| formula | space group | theory | effective mass of electrons [m_e] |
|---|---|---|---|
| Ba2 Bi1 O6 Ta1 | Pmm2 | rev-vdW-DF2 | 1.17 |